{"compound": "ZnF2(110) surface", "system": "ligand transfer F* + Zn(CH3)2 → CH3* + ZnF(CH3), which hands CH3 to a top Zn atom (originally bonded to 5 F), lateral cell area of 1.65 nm²", "method": "RPBE//r2SCAN+rVV10", "remark": "r2SCAN+rVV10 missed its lab check on barriers", "activation barrier (from the adsorbed state) [eV]": 0.28, "transition-state energy (relative to the separated reactants) [eV]": 0.40, "reverse barrier (from the adsorbed products) [eV]": 0.09, "overall barrier (largest rise from any state to a later one, desorption included) [eV]": 1.04}
{"compound": "a free-standing (101) film of 6 cation layers cut from anatase (I41/amd) TiO2", "system": "2×1 cell, bare, doped with 1 Mg for Ti and 1 O vacancy per 39 Å² cell, dopants in the middle layers", "method": "r2SCAN+rVV10", "remark": "not checked against measurements", "mean change on doping in the bond vectors of cation layer 1 (counted from the surface, mean of both faces) [Å]": 0.01, "mean change on doping in the bond vectors of cation layer 2 (counted from the surface, mean of both faces) [Å]": 0.05, "mean change on doping in the bond vectors of cation layer 3 (counted from the surface, mean of both faces) [Å]": 0.30}
{"compound": "bare (100)-oriented copper surface", "system": "surface Cu atom (bonded to 8 Cu, and to N and Si of the adsorbate; level with the adsorbate-free surface's top heavy atom) beside reacted trisilylamine (split into H8NSi3 (on Cu) and H (on Cu)), adsorbate coverage of 0.99 per nm²", "method": "PBEsol ΔSCF on r2SCAN+rVV10 geometries", "remark": "its lab check passed, but had no case like this; other products may be lower", "core-level Cu 2p3/2 binding energy (from the Fermi level, calibrated to one measured line) [eV]": 932.76, "core-level Cu 2p3/2 binding-energy shift (relative to the substrate's own line) [eV]": -0.05}
{"compound": "structurally amorphous Ni48Al12N40", "system": "melt-quenched, moments started parallel, atoms fixed, no phonons", "method": "r2SCAN + Kubo-Greenwood on PBEsol geometries", "remark": "the same calculation in PBEsol missed its lab check on glasses; the true value may be far higher, owing to localization; some light atoms bonded to each other; partly a metal with trapped N2 molecules; its elements have begun to separate, so it may depend on the cell's size; not fully relaxed; this functional tends to overestimate metals' moments; a learned potential made the glass", "residual resistivity of one spin channel alone (spin parallel to the starting moments) [μΩ cm]": 760, "residual resistivity of one spin channel alone (spin antiparallel to the starting moments) [μΩ cm]": 680}
{"compound": "the reaction Si2H6* → SiH3SiH2* + H* on Si-terminated NiSi2(111) precovered with 9.5 Cl per nm²", "system": "1.15 nm² cell", "method": "RPBE//rev-vdW-DF2", "remark": "the surface itself rearranges; the layer rearranges into a higher form than its reference, and a lower one may exist; the reactant is unbound in this method, so this means little", "activation barrier from the adsorbed reactant [eV]": 2.58}
{"compound": "bare monoclinic ZrO2(001)", "system": "ordered monolayer of the phosphonic acid C12H27O3P (R-PO(OH)2 → RPO3H* + H*, R = dodecyl, H* on a surface anion), 3.73 molecules per nm², 1 per cell", "method": "optB88-vdW on rev-vdW-DF2 geometries", "remark": "not checked against measurements; the surface may rebuild to a lower form; includes a rearrangement of the surface", "reaction energy per molecule (from the uncoated surface and the gas, negative if favourable) [eV]": -4.69}
{"compound": "rhombohedral yttrium oxyfluoride", "space_group": "R-3m", "system": "interstitial platinum atom (Pt(i))", "method": "G₀W₀@r2SCAN + r2SCAN relaxation energies", "remark": "a lower state may be missing; spin-orbit coupling matters here, and is left out; less sure for a partly filled d or f shell; an unsure finite-size correction; a charge may not be stable; the host's gap may be too narrow; not converged with the cell's size; not checked against measurements", "transition level above valence band (+3/+2) [eV]": 2.02}
{"compound": "HfO2/SiO2 bilayer on (001)-oriented Si0.75Ge0.25 epitaxially strained to the Si lattice", "system": "Si atom (bonded to 1 H at 1.48 Å, 2 Si at 2.34 to 2.36 Å and 1 Ge at 2.39 Å; bonded to the added H; 1.5 Å into the Si0.75Ge0.25 from the Si0.75Ge0.25/SiO2 interface at the channel's upper face) at a Si vacancy with added 3 H (charge 0; spin moment 1 μB; 2.9 Å into the Si0.75Ge0.25 from the Si0.75Ge0.25/SiO2 interface at the channel's upper face) in a stack", "method": "PBEsol ΔSCF on HSE06 geometries", "remark": "atoms' shifts narrowly missed their lab check; one small model of the interface; the alloy is an ordered stand-in; the frozen core made Si's shifts 12% too large in test molecules", "initial-state part of the Si 2p shift (relative to the mean line inside the Si0.75Ge0.25 without the defect) [eV]": -0.48, "final-state (screening) part of the Si 2p shift (relative to the mean line inside the Si0.75Ge0.25 without the defect) [eV]": 0.30}
{"compound": "hydrogen-covered Si(001) with a (2×1) reconstruction", "system": "reaction GeH3(g) + H* → GeH4(g) (abstraction by a radical) at a surface Ge atom next to Si, periodic cell with a 2.36 nm² cross section", "method": "HSE06-D3(BJ)//r2SCAN+rVV10 with a ωB97M-V cluster correction", "remark": "not checked against measurements", "adsorption energy before reaction (negative if bound) [eV]": -0.30, "reaction energy (from the separated reactants to the separated products) [eV]": -0.54, "reaction energy (from the separated reactants to the adsorbed products, before desorption) [eV]": -0.76, "desorption energy of the gaseous product [eV]": 0.21}
{"compound": "AsH3 adsorption on fluorinated rutile-phase SnO2(110) (4.7 F_t and 4.7 F_br per nm²)", "system": "coverage 0.78 × 10¹⁴ cm⁻², molecular state", "method": "RPBE-D3//r2SCAN+rVV10", "remark": "not checked against measurements; depends on the slab's thickness", "adsorption energy (negative if bound) [eV]": -0.40}
{"compound": "amorphous In-Zn oxide (In:Zn = 2:1)", "system": "O atom (bonded to 2 In and 2 Zn; 2.70 Å from the defect) at two interstitial H from a split H2 (charge 0; as one H on metal and a hydroxyl; the metals nearest to either H are Zn at 1.6 Å, Zn at 2.4 Å, In at 2.5 Å, Zn at 2.6 Å and In at 2.7 Å)", "method": "DFT (r2SCAN)", "remark": "such values missed their lab check; a learned potential made the glass", "quadrupole coupling C_Q of ¹⁷O [MHz]": 3.23, "field-gradient asymmetry η": 0.64}
{"compound": "4H-silicon carbide", "space_group": "P6_3mc", "system": "sulfur–oxygen complex (SC–OC), 4H polytype, charge +1, spin 1/2, on the hexagonal site of C and the hexagonal site of C, about C1 symmetry, nucleus: O with 3 Si at 1.77 to 1.87 Å, part of the defect, 1.81 Å from the atom with the most spin", "method": "r2SCAN on HSE06 geometries", "remark": "probably depends on the cell's size; sensitive to the k-mesh; in a test radical the isotropic part was over 25% off the all-electron value", "isotropic ¹⁷O hyperfine coupling a [MHz]": -94.1, "axial ¹⁷O hyperfine coupling b (A∥ = a + 2b) [MHz]": -1.57}